Simulation summary

At the DD-PBE0 + transition-state theory with r2SCAN prefactors level, interstitial H in amorphous InGaZnO4 (cooled at 3 K/ps) (mean over sites) (remark: a learned potential made the glass; not checked against measurements; leaves out hops that are too fast for the theory, which lowers the mean) shows a common logarithm of the proton jump frequency in s⁻¹ from one O to another over the lowest barrier, charge state +1, at 400 °C of 8.2.